Simulation summary

Cr₄AlB₄ (Immm, No. 71), without spin polarization by r²SCAN → E_form -0.41 eV per atom